DFT results

AlBr$_{6}$La [P$\bar{1}$] / r2SCAN / energy above competing phases: 15 meV/atom
IrO$_{47}$Zr$_{24}$ [P1] / PBEsol / shear modulus: 86 GPa / Young's modulus: 225 GPa
holmium oxyfluoride(100) surface [Pnma] / r2SCAN (remark: 4f levels left out) / ionization energy: 6.51 eV
As$_{17}$Ni$_{20}$Te$_{8}$ [P$\bar{3}$m1] / r2SCAN / bulk modulus: 71 GPa